Simulation summary

C10H8N2S2 [P21/c], at 6 GPa; r2SCAN+rVV10; calculated minimum direct band gap: 2.435 eV
tetragonal Sr3Sc2O6 [I4/mmm, No. 139]; WC; calculated minimum direct band gap: 2.565 eV
monoclinic ordered Zr0.25Ti0.75O2 [Pm, No. 6], under uniaxial strain of +1.2% in the [010] direction; r2SCAN+rVV10; calculated minimum direct band gap: 2.988 eV
orthorhombic PbZrO3 [Pbam, No. 55], (001) in-plane biaxial strain of +3%; DD-PBE0; calculated minimum direct band gap: 4.068 eV